* Zr₂MoGe₆ [C222]: DFT-PBEsol min. optical phonon freq. at Γ (imag. as negative) 91.37 cm^-1
* GdVO3 [Pnma]: DFT-PBEsol (remark: not the ground state) min. optical phonon freq. at Γ (imag. as negative) 78.88 cm^-1
* RhPtCu₂ [R3m]: DFT-PBEsol min. optical phonon freq. at Γ (imag. as negative) 55.60 cm^-1
* MnFe₂Pt [I4/mmm]: MACE-MPA-0 (machine-learned potential) (remark: not the ground state; doubtful: it relaxed to a cell whose proportions differ from the given one's by over 8%) min. optical phonon freq. at Γ (imag. as negative) 148.2 cm^-1
* La₄Pd₂Sn₅ [C2/m]: DFT-PBEsol min. optical phonon freq. at Γ (imag. as negative) 61.54 cm^-1
* SrAg₂GeSi [I4mm]: DFT-PBEsol min. optical phonon freq. at Γ (imag. as negative) 75.58 cm^-1
* FeRhCu2 [I-4m2]: DFT-PBEsol min. optical phonon freq. at Γ (imag. as negative) 165.8 cm^-1
* Pt₆Ni₅P [Immm]: MACE-MPA-0 (machine-learned potential) min. optical phonon freq. at Γ (imag. as negative) 56.14 cm^-1
* Fe₄IrAl₅ [P4/mmm]: MACE-MPA-0 (machine-learned potential) min. optical phonon freq. at Γ (imag. as negative) 81.32 cm^-1
* RuRh₃ [I4/mmm]: PET-OMat-S (machine-learned potential) min. optical phonon freq. at Γ (imag. as negative) 159.0 cm^-1
* CaCuZnAl [R3m]: DFT-PBEsol min. optical phonon freq. at Γ (imag. as negative) 118.0 cm^-1
* Sn₂TeSe₆ [C2/m]: PET-OMat-S+D3(BJ) (machine-learned potential) min. optical phonon freq. at Γ (imag. as negative) 41.33 cm^-1
* Hf₂TiN [Immm]: PET-MAD-S 1.6 (machine-learned potential) min. optical phonon freq. at Γ (imag. as negative) 120.5 cm^-1
* TiCoNiCu [P4mm]: DFT-PBEsol min. optical phonon freq. at Γ (imag. as negative) 185.1 cm^-1
* Ba₂AuSe [Pmmn]: DFT-r2SCAN min. optical phonon freq. at Γ (imag. as negative) 34.97 cm^-1
* Pd₂InSb [P2₁/c]: SevenNet-l3i5 (machine-learned potential) min. optical phonon freq. at Γ (imag. as negative) 48.88 cm^-1
* Y₂Pt₂Sn [P4/mbm]: MACE-MPA-0 (machine-learned potential) min. optical phonon freq. at Γ (imag. as negative) 43.26 cm^-1
* Sr₂AgGa [P4/mmm]: DFT-PBEsol min. optical phonon freq. at Γ (imag. as negative) 65.82 cm^-1
* Y₆PtZn₅ [Cmmm]: PET-MAD-S 1.6 (machine-learned potential) min. optical phonon freq. at Γ (imag. as negative) 53.35 cm^-1
* Ba₂SrSb₂ [P3̄m1]: DFT-PBEsol min. optical phonon freq. at Γ (imag. as negative) 58.94 cm^-1
* MgZr5Zn4 [P4/mmm]: DFT-PBEsol min. optical phonon freq. at Γ (imag. as negative) 63.46 cm^-1
* Fe₂Pd₈Ag [C2/m]: EAM (force field) min. optical phonon freq. at Γ (imag. as negative) 87.81 cm^-1
* Mg₂Ta₂O₇ [P1̄]: MACE-MPA-0 (machine-learned potential) min. optical phonon freq. at Γ (imag. as negative) 108.7 cm^-1
* V₄Fe₄Ir₅ [I4/m]: DFT-PBEsol min. optical phonon freq. at Γ (imag. as negative) 86.73 cm^-1
* Pb₃Sn₂S₃Se₂ [I4mm]: PET-MAD-S 1.6 (machine-learned potential) min. optical phonon freq. at Γ (imag. as negative) -93.84 cm^-1
* LaZrPd2 [P4/mmm]: DFT-PBEsol min. optical phonon freq. at Γ (imag. as negative) 59.66 cm^-1
* BaPt₂InSn [P2₁/m]: SevenNet-0 (machine-learned potential) min. optical phonon freq. at Γ (imag. as negative) 31.26 cm^-1
* PdCuGa [I4mm]: DFT-PBEsol min. optical phonon freq. at Γ (imag. as negative) 155.2 cm^-1
* Ca3Mg4 [P63/m]: DFT-PBEsol min. optical phonon freq. at Γ (imag. as negative) 73.71 cm^-1
* Hf₃IrAl₃Si₂ [P6̄2m]: DFT-PBEsol min. optical phonon freq. at Γ (imag. as negative) 69.47 cm^-1
* CoPtNi₂Al₂ [P4mm]: DFT-r2SCAN min. optical phonon freq. at Γ (imag. as negative) 113.7 cm^-1
* Ni8Al [I4/mmm]: EAM (force field) min. optical phonon freq. at Γ (imag. as negative) 179.4 cm^-1